DFT results

* (110) CdHg2Se2Te surface (space group #36), d_slab = 19.8 Å: HSE06 E_vac − E_VBM 5.69 eV
* (0001) TaRu3 surface (space group #194), d_slab = 8.7 Å: HSE06 vacuum work function 4.50 eV
* alpha-strontium cyanamide (space group #62), substitutional Se on the N site (site 1 of 2), substitution level 1/16: WC total spin moment m_s of the cell 1 Bohr magnetons, maximum local spin moment 0.398 Bohr magnetons
* CaBi, (10-10) film, about 13 Å thick, with barium in place of the outermost calcium: r2SCAN (remark: doubtful) vacuum work function 1.35 eV